Computed values

AlPSiS, Si_Al^× center in a sheet, 48-atom cell by HSE12s (remark: doubtful) -> ionization potential 4.3 eV